DFT results

Task: estimate the rev-vdW-DF2 result for a sheet of Tl2Ti2AsPSe10 in Cm (1 layer).
Answer: electron affinity χ 4.9 eV

Task: estimate the PET-OMat-S (machine-learned potential) result for a (110) slab of vacancy-ordered double perovskite cesium hexachlorotungstate(IV) (10.7 Å thick layer).
Answer: surface energy per unit area 0.1 J/m2

Q: What does LDA give for a neutral Mo vacancy (site 1 of 2) in MoN in P63/mmc (32-atom cell, N-rich) (remark: doubtful: it includes the strain energy of another functional's geometry)?
A: The formation energy is -0.2 eV.

Q: What does PBE give for a (001) slab of tetragonal barium peroxide (10.3 Å thick layer)?
A: The ionization energy is 4.4 eV.